{"formula": "Sc(Me-amd)2 adsorbed on Sc/Si-terminated ScSi(010) (axes c < a < b)", "case": "Me-amd: N,N'-dimethylacetamidinate", "xc": "optB88-vdW//rev-vdW-DF2", "remark": "the same calculation in rev-vdW-DF2 missed its lab check; the program warned about an electronic state", "ΔE_form (ref. Sc(s), CH4(g), NH3(g), H2(g)) [eV]": 2.63}
{"formula": "MgO(100) (clean surface)", "case": "C atom (bonded to 3 H and Al; one of 2 alike) of intact adsorbed AlMe2Cl, adsorbed at an areal density of 0.71/nm²", "xc": "HSE06 ΔSCF on r²SCAN+rVV10 geometries", "remark": "not checked against measurements", "C 1s core-level shift with respect to C bound to 3 H and Al in gaseous dimethylaluminum chloride [eV]": -2.08}
{"formula": "bare Pt(111)", "case": "reaction Ru(chd)(CO)3 → C9H7O3Ru* + H* (by C-H scission; Ru(chd)(CO)3 = tricarbonyl(1,3-cyclohexadiene)ruthenium), 1.07 nm² cell, gas at 10 Pa", "xc": "transition-state theory on optB88-vdW//r²SCAN+rVV10", "remark": "r2SCAN+rVV10 missed its lab check on sticking probabilities; its electronic state is in doubt; other bonds change too; with estimated vibrations", "log kb (base 10, backward reaction, s⁻¹) at 250 °C": 4.2}
{"formula": "180° polarization domain wall on the (010) plane of orthorhombic ZrO2 (space group No. 29, Pca2_1)", "case": "with the tetragonal pattern reversed and the polar layers shifted by half a cell, strained across the polar axis by 0% along a and -3% along b", "xc": "r²SCAN+rVV10", "remark": "not checked against measurements", "theoretical energy band gap (of a single domain, on the supercell's k-mesh) [eV]": 4.3, "theoretical energy band gap (with the walls, on the supercell's k-mesh) [eV]": 4.2, "valence-band edge shift with respect to the single domain [eV]": 0.12, "conduction band edge energy referenced to the single-domain conduction band edge [eV]": -0.03}
{"formula": "gaseous GeHBr", "case": "name: bromogermylene", "xc": "ωB97M-V//ωB97X-D3(BJ)", "Ge(4p) character of the attached electron's orbital at the anion's equilibrium geometry [%]": 92, "Br(4p) character of the attached electron's orbital at the anion's equilibrium geometry [%]": 7, "r_rms of the extra electron's orbital in the relaxed anion [Å]": 2.0}
{"formula": "Ge(O)H → GeH + O (gas phase)", "xc": "ωB97M-V//ωB97X-D3(BJ)", "remark": "not checked against measurements", "bond dissociation energy at 0 K [eV]": 4.42}
{"formula": "a regular O atom near the interface of amorphous Al2O3 on amorphous In3GaZn2O8", "case": "3.2 Å into the amorphous Al2O3 from interface 2, total charge +1, reaction: O-H → H on another O, sought towards the channel's middle", "xc": "r²SCAN + transition-state theory with a kT/h prefactor", "remark": "one path at one site in one model; the bonds that change differ from those named; not checked against measurements", "log10(k_forward [s⁻¹]), ZPE included, at 125 °C": -0.3, "log10(k_forward [s⁻¹]), ZPE included, at 400 °C": 5.3}
{"formula": "reaction [In(H3SiO4)(H2O)5]²⁺ ⇌ [In(H3SiO4)(OH)(H2O)4]⁺ + H⁺ in aqueous solution", "case": "ligand, in any protonation state: silicate", "xc": "r²SCAN-D4/SMD//B3LYP-D4 with 12 explicit outer waters", "remark": "the same calculation in ωB97M-V/SMD missed its lab check; the method's mean absolute error on like measurements is 2.6 log units", "−log₁₀ Ka (T = 25 °C)": -1.4}
{"formula": "unsupported 6-cation-layer HfO2 (010) slab cleaved from the monoclinic P21/c phase", "case": "HCl adsorbed on both faces, 1 per 26 Å² on each", "xc": "r²SCAN+rVV10", "remark": "the same calculation in HSE06 missed its lab check; sensitive to the arrangement of H; the k-mesh can miss a band edge", "ionization energy from the bulk VBM averaged over both surfaces [eV]": 8.36}
{"formula": "hexagonal La2O3", "sg": "P-3m1", "case": "defect pair of the oxygen self-interstitial and aluminum at the lanthanum position, minimum-energy configuration at every charge state", "xc": "HSE06", "remark": "the supercell may bias an open shell's anisotropy; not checked against measurements", "sensitivity of the defect formation energy to biaxial tensile strain in the (001) plane, charge state +1, electron chemical potential at the VBM [meV/%]": 188, "rate of change of the formation energy with uniaxial-stress tensile strain along [100], q = +1, Fermi energy at the valence band edge, lowest value over orientations [meV/%]": -49, "upper limit over orientations of the formation energy vs. tensile strain slope, uniaxial stress along [100], charge +1, Fermi energy at the valence band edge [meV/%]": 77}
{"formula": "near-interface Si dangling bond with three C back-bonds at SiO2/4H-SiC(11-20)", "case": "0.8 Å into the 4H-SiC from interface 2, total charge +1, reaction: Si-H → bare Si + H in a nearby bond", "xc": "r²SCAN + transition-state theory with a kT/h prefactor", "remark": "one path at one site in one model; the same calculation in HSE06 missed its lab check", "log10 kr (s⁻¹, ZPE-corrected, T = 125 °C)": 8.7, "log10 kr (s⁻¹, ZPE-corrected, T = 400 °C)": 10.7}
{"formula": "monolayer BN on a polar monolayer of α-In2Se3-type Al2Se3", "case": "√7×√7 on √3×√3 cells, rotated by 11°, the polar layer strained to fit, the polar layer's dipole away from BN, which lies on its sixfold side", "xc": "rev-vdW-DF2", "remark": "not checked against measurements", "interlayer BE [meV/Å²]": 15.35, "d_int (distance between the layers' facing atomic planes) [Å]": 3.460, "vacuum-to-vacuum electrostatic potential step (top minus bottom) [V]": -1.532}